Calculated properties

Within SevenNet-l3i5 (machine-learned potential), Ag2TaNbO6 (P4/mmm) is found to have a volume of 13 Å³/atom.
In3Ga4P2As5 (Cm) was studied in r²SCAN, where its hole mass (harmonic mean over directions) equals 0.120 m_e, its shear modulus (Hill average) equals 39.95 GPa, its Young's modulus (Hill average) equals 100.3 GPa, its Poisson's ratio (Hill average) equals 0.255, its Vickers hardness (empirical estimate) equals 6.033 GPa and its longitudinal speed of sound in a polycrystal equals 4.848 km/s.
The (110) surface of Ta3Pt4 (I4/mmm) (9.5 Å film) was studied in PET-OMAD-S (machine-learned potential), where its surface energy equals 2.0 J/m2.
2H-YCuO2 was studied in HSE06, where its formation energy equals -2.5 eV/atom.
The (100) surface of URh2Ge2 (P4/nmm) (8.3 Å film) was studied in PBEsol (remark: not the ground state), where its net magnetic moment equals 0.4 μB/atom.
the (10-10) Hf2Ni4ZnIn surface (P-3m1) (3.6 Å thick film) was studied in r²SCAN, where its surface energy equals 2.5 J/m2.
Mn2Ni4Au2N (I4/mmm) was studied in SevenNet-l3i5 (machine-learned potential) (remark: not the ground state), where its formation energy equals 0.0 eV/atom.
The (110) surface of NaLiZnSe2 (C2/m) (3.8 Å film) was studied in HSE06, where its ionization energy equals 5.8 eV.